CuFrF4 [P4/mbm] by r2SCAN -> average Bader volume of Fr 37.8 Å³, average Bader volume of Cu 8.0 Å³, average Bader volume of F 14.6 Å³
Ca2RhPdZn [Imm2] by r2SCAN -> real dielectric function ε1(633 nm) -1.6, imaginary part of the dielectric function at 633 nm 12